Computed values

Formula  Space group  Case  Theory  Remark  Result
trigonal As$_2$B$_3$Sb  P3m1, no. 156  neutral antisite Sb on the As sublattice (SbAs) (site 1 of 2), relative to the pure elements, supercell of 24 atoms  AM05  doubtful: it includes the strain energy of another functional's geometry  defect formation enthalpy ΔH$_f$ 1.02 eV
rhombohedral chromium silicon telluride  R$\bar{3}$, no. 148  free-standing 2D crystal, 1 layer thick  r²SCAN+D3(BJ)  -  energy of cleavage 0.32 J/m2
rhombohedral AlAsCuI  R3m, no. 160  free-standing 2D crystal, 4-layer stack  PBE+D4  doubtful  vacuum work function 4.23 eV
BiSbSe$_2$Te  -  free-standing 2D crystal  hybrid DFT (HSE06)  -  computed max. energy gap near E$_F$ 1.317 eV; computed E$_{gap}$ (HOMO-LUMO) 1.317 eV